compound & case & method & remark & electron work function (EWF) with adsorbate [eV] \\
\hline
bare (0001)-oriented ruthenium surface & intact adsorbed Hf(NMe2)4, 0.99 nm⁻² coverage & r2SCAN on r2SCAN+rVV10 geometries & - & 3.18 \\
Mo(110)-(2×1)-O (θ = 1/2, 3-fold hollow sites) & adsorbed product of the step Ti(NMe2)4 → Ti(NMe2)3* + NMe2*, 0.89 nm⁻² coverage & r2SCAN on r2SCAN+rVV10 geometries & the product may have lower forms & 3.58 \\
bare (111)-oriented iridium surface & reacted ZnEt2 (split into C2H5Zn (on Ir) and C2H5 (on Ir)), 0.98 nm⁻² coverage & r2SCAN on r2SCAN+rVV10 geometries & other products may be lower & 5.08 \\